| compound | symmetry | system | functional | result |
|---|---|---|---|---|
| TiNiSi-type CoMnSi | - | - | r²SCAN+DMFT at 600 K with a fixed double counting, paramagnetic | gap in the paramagnetic DMFT spectral function 0.0 eV; largest unscreened (instantaneous) local moment along one axis within DMFT 2.98 μ_B; largest dynamically screened local magnetic moment along a single axis in the paramagnetic phase (DMFT) 2.50 μ_B |
| Ga5MnV | Cmmm, no. 65 | u: 6.0, double counting: fixed, bands: pbesol, kelvin: 600 | PBEsol+DMFT at 600 K with U = 6 eV and a fixed double counting, paramagnetic | gap in the paramagnetic DMFT spectral function 0.0 eV; largest dynamically screened local magnetic moment along a single axis in the paramagnetic phase (DMFT) 2.37 μ_B; largest unscreened (instantaneous) local moment along one axis within DMFT 2.89 μ_B |